TASK gives oxygen vacancy with 2 incorporated hydrogen atoms near the interface of amorphous Al2O3 on amorphous In3GaZn2O8 (in the amorphous Al2O3, 0.4 Å away from interface 1) (remark: one site in one model; the passivant doesn't stay bonded at the defect; the same calculation in HSE06 missed its lab check) a (+4/+2) charge transition level above the a-In3GaZn2O8 VBM of 1.73 eV.
HISS predicts that W substituting for In near the a-HfO2/a-In3GaZn2O8 interface (in the amorphous In3GaZn2O8, 3.0 Å away from interface 1) (remark: one site in one model; the glass itself may hold the carrier; the same calculation in HSE06 missed its lab check) has a (+3/+2) charge transition level above the a-In3GaZn2O8 VBM of 2.27 eV.